Calculated properties

Ru(0001) surface with a 1/4 ML p(2×2) oxygen adlayer in hcp hollow sites, surface Ru atom (bonded to 9 Ru, and to Cl of the adsorbate; 1.2 Å below the adsorbate-free surface's top heavy atom) beside intact adsorbed SiMeCl3, surface coverage 0.99 nm⁻²
functional: r²SCAN+rVV10
remark: at best metastable, as a reacted form is lower
shortest bond length Ru-Ru: 2.58 Å
longest bond length Ru-Ru: 2.72 Å
bond length Ru-Cl (to the adsorbate): 2.60 Å